LAK on r²SCAN geometries gives an O atom (bonded to 2 In and 1 Ga; 3.16 Å from the defect) at an O vacancy (charge 0; the missing O was bonded to 1 In, 1 Ga and 1 Zn; nearest metals Ga at 1.5 Å, In at 1.9 Å, Zn at 2.2 Å, Ga at 3.3 Å and Ga at 3.4 Å) in InGaZnO₄ in a low-density amorphous state at 4.75 g/cm³ (remark: such values missed their lab check; a learned potential made the glass; the sign means little, as η is near 1) a ¹⁷O quadrupolar coupling constant C_Q of -2.72 MHz.